Computed values

| Crystal | Symmetry | Case | Method | DOS within ~0.4 eV of E_F [states/eV per atom] |
|---|---|---|---|---|
| SnTi2Mg | P4/mmm | substitutional lead on the magnesium site, with 25% lead | r²SCAN | 0.809 |